First-principles data

## CaMnAl2O6 in P21
r2SCAN+U results
ρ$_{calc}$: 4.16 g/cm3
energy relative to competing phases: 14 meV atom⁻¹